Calculated properties

Within PBE+D3, Li16N8OSb2 [R-3] (at a pressure of 6 GPa) (remark: doubtful) is found to have a mean electron effective mass of 0.48 m_e.
Within TPSS, GeN4Sn2 [P21/m] (+3% axial strain in the [001] direction) is found to have a mean electron effective mass of 0.12 m_e.
BN2Sc [P3m1] was studied in r²SCAN (remark: doubtful), where its mean electron effective mass equals 0.92 m_e.
Hf2KO6Sc [Amm2] was studied in r²SCAN (remark: doubtful), where its mean electron effective mass equals 2.20 m_e.
Within PBEsol+D3(BJ), AlGa6InN8 [Cm] is found to have a mean electron effective mass of 0.17 m_e.
In2Ge2O7 (indium germanate) [Fd-3m] (+2.4% (001) biaxial strain) was studied in r²SCAN, where its mean electron effective mass equals 0.20 m_e.
CuAlBr4 (copper(I) tetrabromoaluminate) [Cmmm] was studied in PBE+D3(BJ), where its mean electron effective mass equals 0.30 m_e.
Ag2AlGaS4 [Aem2] was studied in LDA (remark: doubtful: the gap is so narrow that the bands may be inverted), where its mean electron effective mass equals 0.12 m_e.
Within LDA, Pb4SSeTe2 [C2/m] (remark: doubtful) is found to have a mean electron effective mass of 0.10 m_e.
Within PBEsol+D3(BJ), GaInSe2 [R3m] is found to have a mean electron effective mass of 0.08 m_e.
Within mBJ, Pb2ZrTiO6 (PZT 50/50) [P4/mmm] (remark: doubtful) is found to have a mean electron effective mass of 1.05 m_e.
Within PBE, NaNbO3 (sodium niobate) [Amm2] (-3% axial strain in the [010] direction) is found to have a mean electron effective mass of 0.50 m_e.
Within r²SCAN, Ag2NbO6Ta [R-3] is found to have a mean electron effective mass of 0.48 m_e.
HfGe2SiO8 [Immm] was studied in PBE, where its mean electron effective mass equals 0.28 m_e.
Within PBEsol, Al7GaN8 [P3m1] is found to have a mean electron effective mass of 0.31 m_e.
In2TeSe [Cm] (-3.6% biaxial strain in the (001) plane) was studied in PBE+D3(BJ), where its mean electron effective mass equals 0.10 m_e.
Within PBE+D3, AlIn5P6 [Cm] is found to have a mean electron effective mass of 0.08 m_e.
Ba2AlTaO6 (barium aluminum tantalate) [P4/mmm] was studied in PBE (remark: doubtful), where its mean electron effective mass equals 0.43 m_e.
Within r²SCAN, Pb2STe [Pmm2] (+3% biaxial (100) strain at constant perpendicular cell length) is found to have a mean electron effective mass of 0.20 m_e.
Within SCAN, YNbO4 [P-4m2] (at 10 GPa) (remark: doubtful) is found to have a mean electron effective mass of 0.67 m_e.
Ba2O9SrTi3 [Cmmm] (at a pressure of 20 GPa) was studied in AM05+U, where its mean electron effective mass equals 0.55 m_e.
Within PBE, OS3Tl2Y2 [Pm] (in the unit cell of K2Y2S3O) is found to have a mean electron effective mass of 0.67 m_e.
BiIn3O6 [R3] was studied in LDA, where its mean electron effective mass equals 0.77 m_e.
TiSiC2 [P63mc] was studied in PBE, where its mean electron effective mass equals 0.69 m_e.